Sc₃Sn₃Si₂ (scandium tin silicide) (P6̄2m), +1.8% shear strain between [1-100] and [11-20] by GGA-PBEsol -> N(E) within ~0.2 eV of EF 0.561 states/eV per atom, energy relative to the unstrained structure -0.339 meV/atom, shearing stress -0.135 GPa
BeIn₅O₈ (beryllium indium oxide) (F4̄3m) by GGA-PBEsol -> N(E) within ~0.4 eV of EF 0.115 states/eV per atom